Calculated properties

* PtAuBi6 (space group C2/m, #12): HSE06 hybrid DFT density of states within about 0.4 eV of the Fermi level 0.420 states/eV per atom
* MgAu6Ge (space group P4/mmm, #123): TASK density of states within about 0.4 eV of the Fermi level 0.307 states/eV per atom
* AgCd2GaSe4 (space group Pm, #6), substitutional aluminum on the gallium site (Al_Ga), 1 in 4: HSE06 hybrid DFT (remark: doubtful: it includes the strain energy of another functional's geometry) substitution energy -0.73 eV
* titanium aluminium carbide 312 (space group P6_3/mmc, #194), substitutional boron on the carbon site (B_C), 1 in 16: mBEEF (remark: doubtful: it includes the strain energy of another functional's geometry) substitution energy 1.51 eV
* CaMg5Sn6 (space group C2/m), (010) surface, 7.2 Å film: DFT (PBEsol) work function 3.99 eV
* Zr2N (space group P-3m1, #164), neutral missing zirconium atom (v_Zr), 27-atom cell: r2SCAN meta-GGA density of states within about 0.4 eV of the Fermi level 0.705 states/eV per atom
* CoCu (space group R-3m, #166): r2SCAN meta-GGA density of states within about 0.4 eV of the Fermi level 0.568 states/eV per atom, spin polarisation near the Fermi level -52.50 %, largest spin moment on one atom 1.929 μB
* Sr5CaAs4P2 (space group Amm2, #38): MACE-MPA-0 (machine-learned potential) volume 29.3 Å³ per atom